First-principles data

r²SCAN run on orthorhombic Nb7Mo2 (Immm, no. 71), (101)-oriented surface finished: work function = 3.70 eV
r²SCAN run on tetragonal Pt5ZnAs (P4/mmm, no. 123) finished: magnetic moment = 0.00 μB per atom
r²SCAN run on monoclinic Mg2Ge3O8 (C2/m, no. 12) finished: lattice thermal conductivity along a at 300 K by the Boltzmann equation in r2SCAN = 14.43 W/(m K), lattice thermal conductivity along b at 300 K by the Boltzmann equation in r2SCAN = 18.55 W/(m K), lattice thermal conductivity along c at 300 K by the Boltzmann equation in r2SCAN = 24.52 W/(m K), free path beyond which half of the heat is carried at 300 K by the Boltzmann equation in r2SCAN = 83.4 nm, mean lattice thermal conductivity with one isotope of each element at 300 K by the Boltzmann equation in r2SCAN = 19.56 W/(m K), share of the heat-carrying phonons' scattering that is by four-phonon collisions at 300 K by the Boltzmann equation in r2SCAN = 2.6 %
r2SCAN+D4 run on hexagonal Sb2Te (P-3m1, no. 164) finished: shear modulus = 22 GPa, Young's modulus = 54 GPa
DD-RSH-CAM with spin-orbit coupling run on orthorhombic Sr2SiO4 finished: calculated band gap = 8.16 eV
HSE06 run on monoclinic Y3GaTe2 (C2/m, no. 12), temperature: 300 finished: share of the heat-carrying phonons' scattering that is by four-phonon collisions at 300 K by the Boltzmann equation in HSE06 = 10.3 %, free path beyond which half of the heat is carried at 300 K by the Boltzmann equation in HSE06 = 25.5 nm
r²SCAN run on BaW4O12 (P6/mmm) finished: magnetic moment = 0.00 μB per atom
r2SCAN+rVV10 run on orthorhombic NaScSnO4 (Pmc21, no. 26) finished: shear modulus = 73 GPa, Young's modulus = 185 GPa
Boltzmann equation in r2SCAN+rVV10, with Ag's mass set to 63.5 run on tetragonal AgInSiTe4 (I-4, no. 82), temperature: 300, mass of: Ag, mass: 63.5 finished: mean lattice thermal conductivity at 300 K by the Boltzmann equation in r2SCAN, with one element's mass changed = 2.14 W/(m K), lattice thermal conductivity in its best direction at 300 K by the Boltzmann equation in r2SCAN, with one element's mass changed = 2.65 W/(m K), lattice thermal conductivity in its worst direction at 300 K by the Boltzmann equation in r2SCAN, with one element's mass changed = 1.88 W/(m K), ratio of the best direction's lattice thermal conductivity to the worst's at 300 K by the Boltzmann equation in r2SCAN, with one element's mass changed = 1.40, mean lattice thermal conductivity with one isotope of each element at 300 K by the Boltzmann equation in r2SCAN, with one element's mass changed = 2.16 W/(m K), mean width of the phonons, as a share of their frequency, at 300 K by the Boltzmann equation in r2SCAN, with one element's mass changed = 1.74 %
r2SCAN+rVV10 run on cubic InGa7Bi8 (F-43m, no. 216) (remark: without scattering by electrons; metallic, and in good metals electrons carry most of the heat; the lattice part leaves out scattering by electrons, so may be too high) finished: lattice thermal conductivity along a at 300 K by the Boltzmann equation in r2SCAN = 9.63 W/(m K), lattice thermal conductivity along b at 300 K by the Boltzmann equation in r2SCAN = 9.63 W/(m K), lattice thermal conductivity along c at 300 K by the Boltzmann equation in r2SCAN = 9.63 W/(m K), mean lattice thermal conductivity with one isotope of each element at 300 K by the Boltzmann equation in r2SCAN = 9.67 W/(m K), lattice thermal conductivity in its best direction at 300 K by the Boltzmann equation in r2SCAN = 9.63 W/(m K)
r²SCAN run on orthorhombic Sr3Zn8 (Immm, no. 71) finished: ratio of the second-greatest to the greatest of the three principal plasma energies = 0.99, share of sunlight that a flat surface absorbs = 26 %, transmittance of daylight through a film 200 nm thick = 0.00 %, plasmonic quality −ε1/ε2 at 555 nm = 1.44, reflectance at 555 nm = 71 %, contrast of the reflectance between polarisations at 555 nm = 29 points
strained cells' stresses (r2SCAN+rVV10) run on rhombohedral AlSiS (R-3m, no. 166) finished: longitudinal modulus, as AMSET was given it = 79 GPa
r²SCAN run on orthorhombic Mg6Ag5Tl (Cmmm, no. 65) finished: bulk modulus = 65 GPa
r²SCAN run on hexagonal ScHf (P-6m2, no. 187) finished: magnetic moment = 0.00 μB per atom
r2SCAN+rVV10 run on GeSiTe3 (P-31m) finished: free path beyond which half of the heat is carried at 300 K by the Boltzmann equation in r2SCAN = 30.3 nm, share of the heat-carrying phonons' scattering that is by four-phonon collisions at 300 K by the Boltzmann equation in r2SCAN = 6.0 %
isotropic Eliashberg theory in r2SCAN run on cubic Ti4CN3 (Pm-3m, no. 221) finished: superconducting temperature by isotropic Eliashberg theory in r2SCAN, with any correction for spin-orbit coupling = 5.4 K